Calculated properties

1. monoclinic HfO$_2$ (P2$_1$/c), Ir$_{\mathrm{i}}$ defect, charge 0, spin 1/2, about C1 symmetry, nucleus: O with 1 Ir at 2.08 Å and 3 Hf at 2.14 to 2.16 Å, 2.08 Å from the atom with the most spin: DFT-HSE06 (remark: this charge is never the stable one) isotropic ¹⁷O hyperfine coupling a -4.86 MHz, axial ¹⁷O hyperfine coupling b (A∥ = a + 2b) -2.38 MHz, quadrupole coupling eQVzz/h of ¹⁷O -4.07 MHz, field-gradient asymmetry η 0.49, net spin on the atom (in its Voronoi cell) 0.014 electrons, net p spin on the atom (in its PAW sphere) 0.003 electrons